Simulation summary

optB88-vdW run on ordered Au₂Te₀.₅Se₀.₅ in P4mm, no. 99 finished: largest normal-mode wavenumber at the simulation cell's Brillouin-zone center = 205.3 cm-1